At the HSEsol level, the potassium palladium sulfide K$_{2}$PdS$_{2}$ (Cmc2$_{1}$, orthorhombic) shows a calculated smallest direct gap of 2.746 eV and a hole mass (harmonic mean over directions) of 1.362 m_e.
According to PBEsol+D3(BJ), LiGaS2 (P-4m2) has a calculated smallest direct gap of 2.232 eV. Measurements on LiGaS2 (Pna21) find a band gap of 4.15 eV.
At the evGW0@r2SCAN level, ordered Sn$_{0.25}$Ge$_{0.75}$S$_{2}$ (P$\bar{4}$, tetragonal) (fixed SnGe$_{3}$Se$_{8}$ cell) shows a calculated smallest direct gap of 3.987 eV.
At the ωB97X level, GaGeS (R-3m) shows a calculated smallest direct gap of 5.496 eV.
According to HSE06, the molybdenum nitride MoN$_{2}$ (P$\bar{6}$m2, hexagonal) has a calculated smallest direct gap of 1.782 eV.
According to HSE03, the strontium titanium zirconium oxide Sr$_{3}$Ti$_{2}$ZrO$_{9}$ (P$\bar{3}$m1, trigonal) (+2.4% (0001) biaxial strain) has a calculated smallest direct gap of 3.463 eV.
At the PBEsol level, ordered Sn$_{0.5}$Ge$_{0.5}$O$_{2}$ (Cmmm, orthorhombic) (+1.5% (001) biaxial strain) shows a calculated smallest direct gap of 0.777 eV.
According to r2SCAN, Al5P4As (I-4m2) has a calculated smallest direct gap of 1.981 eV.
At the r2SCAN-L level, YSc2In2N5 (R-3m) (-2.25% biaxial strain in the (0001) plane, other dimensions held) shows a calculated smallest direct gap of 1.886 eV.
According to HSE06, the cesium potassium selenide CsKSe (P4$_{2}$/mmc, tetragonal) has a calculated smallest direct gap of 2.615 eV and a hole mass (harmonic mean over directions) of 1.882 m_e.
According to HSE06, LiIrSe2 (P-3m1) has a calculated smallest direct gap of 1.800 eV.
According to PBEsol, MgCdZn$_{4}$Se$_{2}$Te$_{4}$ (C222, orthorhombic) (+2.4% shear deformation between [100] and [010]) has a calculated smallest direct gap of 1.050 eV.
At the PBEsol level, ordered W$_{0.5}$Mo$_{0.5}$O$_{3}$ (R3m, rhombohedral) (ε_[0001] = +1%, uniaxial) shows a calculated smallest direct gap of 1.873 eV.
At the PBEsol level, Mg$_{4}$S$_{2}$SeTe (C2/m, monoclinic) shows a calculated smallest direct gap of 0.899 eV.
According to PBEsol, ordered Ga$_{0.5}$Al$_{0.5}$N (R$\bar{3}$m, rhombohedral) (at 6 GPa) has a calculated smallest direct gap of 2.660 eV.
According to PBEsol, CuY$_{3}$N$_{2}$S$_{2}$ (P$\bar{4}$m2, tetragonal) has a calculated smallest direct gap of 0.817 eV.